1. ScGaN2 (P-3m1): GGA-PBEsol elastic stiffness constant C33 458.8 GPa, elastic stiffness constant C44 114.2 GPa, Poisson's ratio from the Hill-averaged bulk and shear moduli 0.245, longitudinal wave speed c_L in a polycrystal 8.294 km s⁻¹, transverse wave speed c_T in a polycrystalline solid 4.817 km s⁻¹, Debye characteristic temperature from elastic data 730.9 K
2. TiAgAu (I4mm): BEEF-vdW elastic stiffness constant C33 174.1 GPa, elastic stiffness constant C44 63.44 GPa, highest spin magnetic moment among all atomic sites 0.455 Bohr magnetons
3. SrMg2La (P4/mmm): GGA-PBEsol elastic stiffness constant C33 43.58 GPa, elastic stiffness constant C44 26.64 GPa, Drude plasma energy ħω_p averaged over directions 2.977 eV, in-plane Drude plasma frequency 3.259 eV, c-axis Drude plasma frequency 2.314 eV, ⟨ρλ⟩ (orientational average) 21.05 10⁻¹⁶ Ω m²
4. Rh4NiAu (P4/mmm): GGA-PBEsol elastic stiffness constant C33 320.8 GPa, elastic stiffness constant C44 129.8 GPa, Poisson's ratio from the Hill-averaged bulk and shear moduli 0.313, longitudinal wave speed c_L in a polycrystal 5.405 km s⁻¹, transverse wave speed c_T in a polycrystalline solid 2.820 km s⁻¹, Debye characteristic temperature from elastic data 393.4 K
5. BaCa2As2 (P-3m1): r²SCAN elastic stiffness constant C33 53.96 GPa, elastic stiffness constant C44 30.33 GPa, Poisson's ratio from the Hill-averaged bulk and shear moduli 0.255, longitudinal wave speed c_L in a polycrystal 4.325 km s⁻¹, transverse wave speed c_T in a polycrystalline solid 2.480 km s⁻¹, Debye characteristic temperature from elastic data 255.6 K
6. In5Ga2As3Bi4 (R3m): GGA-PBEsol elastic stiffness constant C33 79.15 GPa, elastic stiffness constant C44 15.90 GPa, Poisson's ratio from the Hill-averaged bulk and shear moduli 0.321, longitudinal wave speed c_L in a polycrystal 3.185 km s⁻¹, transverse wave speed c_T in a polycrystalline solid 1.637 km s⁻¹, Debye characteristic temperature from elastic data 172.1 K
7. Ca2Cu2PAs (P-6m2): HSE06 elastic stiffness constant C33 96.15 GPa, elastic stiffness constant C44 40.68 GPa, Poisson's ratio from the Hill-averaged bulk and shear moduli 0.211, longitudinal wave speed c_L in a polycrystal 5.553 km s⁻¹, transverse wave speed c_T in a polycrystalline solid 3.361 km s⁻¹, Debye characteristic temperature from elastic data 411.9 K
8. Ba2CoZnN (P4/mmm): r²SCAN elastic stiffness constant C33 230.5 GPa, elastic stiffness constant C44 21.98 GPa, Poisson's ratio from the Hill-averaged bulk and shear moduli 0.282, longitudinal wave speed c_L in a polycrystal 4.084 km s⁻¹, transverse wave speed c_T in a polycrystalline solid 2.249 km s⁻¹, Debye characteristic temperature from elastic data 260.0 K
9. BaAgCuZn (R3m): GGA-PBEsol elastic stiffness constant C33 67.49 GPa, elastic stiffness constant C44 11.45 GPa, Drude plasma energy ħω_p averaged over directions 5.049 eV, in-plane Drude plasma frequency 5.734 eV, c-axis Drude plasma frequency 3.276 eV, ⟨ρλ⟩ (orientational average) 13.52 10⁻¹⁶ Ω m²
10. HfTaAlC (P-6m2): GGA-PBEsol elastic stiffness constant C33 290.0 GPa, elastic stiffness constant C44 133.9 GPa, Poisson's ratio from the Hill-averaged bulk and shear moduli 0.222, longitudinal wave speed c_L in a polycrystal 5.531 km s⁻¹, transverse wave speed c_T in a polycrystalline solid 3.307 km s⁻¹, Debye characteristic temperature from elastic data 441.4 K
11. TaTi2C2N (P3m1): GGA-PBEsol elastic stiffness constant C33 515.7 GPa, elastic stiffness constant C44 216.5 GPa, Drude plasma energy ħω_p averaged over directions 5.717 eV, in-plane Drude plasma frequency 6.020 eV, c-axis Drude plasma frequency 5.056 eV, ⟨ρλ⟩ (orientational average) 9.803 10⁻¹⁶ Ω m²
12. Mg2SSe (I-42d): GGA-PBEsol elastic stiffness constant C33 64.69 GPa, elastic stiffness constant C44 25.10 GPa, Poisson's ratio from the Hill-averaged bulk and shear moduli 0.359, longitudinal wave speed c_L in a polycrystal 5.244 km s⁻¹, transverse wave speed c_T in a polycrystalline solid 2.462 km s⁻¹, Debye characteristic temperature from elastic data 285.0 K
13. YZrSnC (P-3m1): GGA-PBEsol elastic stiffness constant C33 201.7 GPa, elastic stiffness constant C44 66.27 GPa, Poisson's ratio from the Hill-averaged bulk and shear moduli 0.241, longitudinal wave speed c_L in a polycrystal 5.460 km s⁻¹, transverse wave speed c_T in a polycrystalline solid 3.190 km s⁻¹, Debye characteristic temperature from elastic data 391.3 K
14. MgAt2 (P4_2/nmc): rVV10 elastic stiffness constant C33 19.55 GPa, elastic stiffness constant C44 7.35 GPa, Poisson's ratio from the Hill-averaged bulk and shear moduli 0.338
15. Zr2SSe2Te (P3m1): HSE06+D3(BJ) elastic stiffness constant C33 60.97 GPa, elastic stiffness constant C44 19.19 GPa, Poisson's ratio from the Hill-averaged bulk and shear moduli 0.213
16. Zr3C (R-3c): GGA-PBEsol elastic stiffness constant C33 230.4 GPa, elastic stiffness constant C44 57.10 GPa, Poisson's ratio from the Hill-averaged bulk and shear moduli 0.291, longitudinal wave speed c_L in a polycrystal 5.759 km s⁻¹, transverse wave speed c_T in a polycrystalline solid 3.124 km s⁻¹, Debye characteristic temperature from elastic data 393.1 K
17. Li2Be2PBi (P4mm): GGA-PBEsol elastic stiffness constant C33 83.55 GPa, elastic stiffness constant C44 29.59 GPa, Poisson's ratio from the Hill-averaged bulk and shear moduli 0.346, longitudinal wave speed c_L in a polycrystal 3.920 km s⁻¹, transverse wave speed c_T in a polycrystalline solid 1.904 km s⁻¹, Debye characteristic temperature from elastic data 254.2 K
18. CaCuP (P6_3/mmc): r²SCAN elastic stiffness constant C33 109.4 GPa, elastic stiffness constant C44 46.01 GPa, Poisson's ratio from the Hill-averaged bulk and shear moduli 0.213, longitudinal wave speed c_L in a polycrystal 6.211 km s⁻¹, transverse wave speed c_T in a polycrystalline solid 3.751 km s⁻¹, Debye characteristic temperature from elastic data 467.8 K
19. VMo3N4 (P-6m2): GGA-PBEsol elastic stiffness constant C33 830.2 GPa, elastic stiffness constant C44 261.6 GPa, Poisson's ratio from the Hill-averaged bulk and shear moduli 0.228, longitudinal wave speed c_L in a polycrystal 9.029 km s⁻¹, transverse wave speed c_T in a polycrystalline solid 5.360 km s⁻¹, Debye characteristic temperature from elastic data 836.1 K
20. K2AgOI (P4/mmm): GGA-PBEsol elastic stiffness constant C33 124.0 GPa, elastic stiffness constant C44 15.90 GPa, Poisson's ratio from the Hill-averaged bulk and shear moduli 0.253, longitudinal wave speed c_L in a polycrystal 3.545 km s⁻¹, transverse wave speed c_T in a polycrystalline solid 2.038 km s⁻¹, Debye characteristic temperature from elastic data 228.0 K
21. FeCuP (P4/nmm): GGA-PBEsol elastic stiffness constant C33 364.7 GPa, elastic stiffness constant C44 18.95 GPa, Poisson's ratio from the Hill-averaged bulk and shear moduli 0.374
22. LaCuAl5 (P4/mmm): GGA-PBEsol elastic stiffness constant C33 161.8 GPa, elastic stiffness constant C44 31.22 GPa, Poisson's ratio from the Hill-averaged bulk and shear moduli 0.255, longitudinal wave speed c_L in a polycrystal 5.688 km s⁻¹, transverse wave speed c_T in a polycrystalline solid 3.261 km s⁻¹, Debye characteristic temperature from elastic data 405.4 K
23. CaSWO6 (P3): GGA-PBEsol elastic stiffness constant C33 64.30 GPa, elastic stiffness constant C44 31.43 GPa, Poisson's ratio from the Hill-averaged bulk and shear moduli 0.290, longitudinal wave speed c_L in a polycrystal 4.369 km s⁻¹, transverse wave speed c_T in a polycrystalline solid 2.375 km s⁻¹, Debye characteristic temperature from elastic data 332.5 K
24. K2MgCdP2 (P-4m2): GGA-PBEsol elastic stiffness constant C33 47.99 GPa, elastic stiffness constant C44 15.69 GPa, Poisson's ratio from the Hill-averaged bulk and shear moduli 0.236, longitudinal wave speed c_L in a polycrystal 4.425 km s⁻¹, transverse wave speed c_T in a polycrystalline solid 2.601 km s⁻¹, Debye characteristic temperature from elastic data 294.8 K
25. Mo4AlGeC2 (P-6m2): GGA-PBEsol elastic stiffness constant C33 359.0 GPa, elastic stiffness constant C44 126.2 GPa, Poisson's ratio from the Hill-averaged bulk and shear moduli 0.284, longitudinal wave speed c_L in a polycrystal 6.639 km s⁻¹, transverse wave speed c_T in a polycrystalline solid 3.647 km s⁻¹, Debye characteristic temperature from elastic data 514.0 K
26. ScTiN (P-6m2): HSE06 elastic stiffness constant C33 285.5 GPa, elastic stiffness constant C44 62.47 GPa, Poisson's ratio from the Hill-averaged bulk and shear moduli 0.220, longitudinal wave speed c_L in a polycrystal 7.899 km s⁻¹, transverse wave speed c_T in a polycrystalline solid 4.731 km s⁻¹, Debye characteristic temperature from elastic data 650.4 K
27. ScHf2Cu3 (P4/mmm): HSE06 elastic stiffness constant C33 166.4 GPa, elastic stiffness constant C44 49.86 GPa, Poisson's ratio from the Hill-averaged bulk and shear moduli 0.324
28. Zr2Si (I4/mcm): GGA-PBEsol elastic stiffness constant C33 252.9 GPa, elastic stiffness constant C44 115.9 GPa, Poisson's ratio from the Hill-averaged bulk and shear moduli 0.218, longitudinal wave speed c_L in a polycrystal 6.476 km s⁻¹, transverse wave speed c_T in a polycrystalline solid 3.890 km s⁻¹, Debye characteristic temperature from elastic data 481.1 K
29. Bi2AsN (P4/mmm): GGA-PBEsol elastic stiffness constant C33 202.8 GPa, elastic stiffness constant C44 27.08 GPa, Poisson's ratio from the Hill-averaged bulk and shear moduli 0.279, longitudinal wave speed c_L in a polycrystal 3.919 km s⁻¹, transverse wave speed c_T in a polycrystalline solid 2.170 km s⁻¹, Debye characteristic temperature from elastic data 258.2 K
30. ScV2B6 (P6/mmm): GGA-PBEsol elastic stiffness constant C33 441.1 GPa, elastic stiffness constant C44 246.4 GPa, Poisson's ratio from the Hill-averaged bulk and shear moduli 0.141, longitudinal wave speed c_L in a polycrystal 11.17 km s⁻¹, transverse wave speed c_T in a polycrystalline solid 7.223 km s⁻¹, Debye characteristic temperature from elastic data 1167 K
31. Pt6InSi (P4/mmm): GGA-PBEsol elastic stiffness constant C33 336.4 GPa, elastic stiffness constant C44 87.53 GPa, Poisson's ratio from the Hill-averaged bulk and shear moduli 0.372, longitudinal wave speed c_L in a polycrystal 4.317 km s⁻¹, transverse wave speed c_T in a polycrystalline solid 1.951 km s⁻¹, Debye characteristic temperature from elastic data 264.8 K
32. BaSeSO6 (R3): r2SCAN+D3(BJ) elastic stiffness constant C33 10.51 GPa, elastic stiffness constant C44 2.28 GPa, highest phonon frequency at q = 0 for the cell used in the calculation 1217 1/cm, mixing enthalpy with respect to R3 BaS2O6 and R3 BaSe2O6 0.677 meV per atom, Poisson's ratio from the Hill-averaged bulk and shear moduli 0.296, longitudinal wave speed c_L in a polycrystal 2.031 km s⁻¹